compound; space group; case; theory; remark; result
rhombohedral LaAlO3; R-3c; vacancy of Al next to interstitial H; HSE06; a level of v_Al–H_i may be missing; spin magnetic moment in the -2 charge state 0 μ_B
α-quartz GeO2; P3121; vacancy of O next to a vacancy of O; HSE06; v_O–v_O(+2) may not be converged; spin magnetic moment in the +2 charge state 0 μ_B